Computed values

formula	symmetry	system	method	remark	result
Mo₈Al	No. 12	-	PBEsol	doubtful: it relaxed to a cell whose proportions differ from the given one's by over 8%	density of states N(E) averaged over approximately E_F ± 0.2 eV 0.560 states/eV per atom
Sc4CoCu3	P4/mmm	-	vdW-DF-cx	-	density of states N(E) averaged over approximately E_F ± 0.2 eV 0.763 states/eV per atom; spin polarisation in the vicinity of the Fermi level -2.69 %; maximum site-projected spin moment 0.315 μ_B
Ga₃As₂Se	No. 164	-	vdW-DF-cx	-	density of states N(E) averaged over approximately E_F ± 0.2 eV 0.376 states/eV per atom
Ge₅C₃	No. 115	-	r2SCAN	-	density of states N(E) averaged over approximately E_F ± 0.2 eV 0.226 states/eV per atom
VRh	Cmmm	-2.25% uniaxial strain along [010]	PBEsol	-	density of states N(E) averaged over approximately E_F ± 0.2 eV 0.867 states/eV per atom; average electron speed at the Fermi level 2.766 10⁵ m/s; E_strained − E_unstrained 5.081 meV atom⁻¹; applied uniaxial stress (σ > 0 for tension) -5.257 GPa
PtNi₄	No. 139	-	TASK	-	density of states N(E) averaged over approximately E_F ± 0.2 eV 1.417 states/eV per atom; spin polarisation in the vicinity of the Fermi level -79.42 %; maximum site-projected spin moment 0.811 μ_B
Ir₅Ni₃	No. 119	-	HSEsol	-	density of states N(E) averaged over approximately E_F ± 0.2 eV 1.113 states/eV per atom
CrC	No. 141	at the lattice parameters of CrB	PBEsol	doubtful: a control may not isolate what it is meant to, or may not be quite as described	density of states N(E) averaged over approximately E_F ± 0.2 eV 0.975 states/eV per atom; spin polarisation in the vicinity of the Fermi level 5.11 %; maximum site-projected spin moment 0.222 μ_B
ordered SrZn₁.₅Cd₂.₅	No. 115	-	BEEF-vdW	-	density of states N(E) averaged over approximately E_F ± 0.2 eV 0.610 states/eV per atom
ZrIrNiSn	R3m	-	HSE06	-	density of states N(E) averaged over approximately E_F ± 0.2 eV 0.558 states/eV per atom; average electron speed at the Fermi level 4.465 10⁵ m/s
ordered PuAs₀.₇₅P₀.₂₅	No. 221	(001) biaxial strain, ε = +1.5%	MGGAC	-	density of states N(E) averaged over approximately E_F ± 0.2 eV 0.742 states/eV per atom; spin polarisation in the vicinity of the Fermi level 83.81 %; maximum site-projected spin moment 4.928 μ_B
Pd₆Se	No. 166	ε_[11̄00] = +1%, uniaxial	r2SCAN	doubtful: the average over energy may be far from the value at the Fermi level itself, and can even change the other way	density of states N(E) averaged over approximately E_F ± 0.2 eV 0.794 states/eV per atom
Nb₂GaC MAX phase	No. 194	-	WC	-	density of states N(E) averaged over approximately E_F ± 0.2 eV 0.437 states/eV per atom
MnFe₂PdCo₂	No. 99	-	PBEsol	-	density of states N(E) averaged over approximately E_F ± 0.2 eV 0.656 states/eV per atom; spin polarisation in the vicinity of the Fermi level -30.94 %; maximum site-projected spin moment 3.389 μ_B; magnetocrystalline anisotropy per atom (positive favours an easy axis over an easy plane) 0.054 meV atom⁻¹; uniaxial magnetocrystalline anisotropy constant K_u (positive for easy axis) 0.725 MJ/m³; m_L (most magnetic element) 0.012 μ_B
Al2TaC2	C2/c	-	r2SCAN+D3(BJ)-ATM	-	density of states N(E) averaged over approximately E_F ± 0.2 eV 0.229 states/eV per atom
cubic BaVO₃	-	-	mBEEF	-	density of states N(E) averaged over approximately E_F ± 0.2 eV 0.315 states/eV per atom; spin polarisation in the vicinity of the Fermi level 99.99 %; maximum site-projected spin moment 1.128 μ_B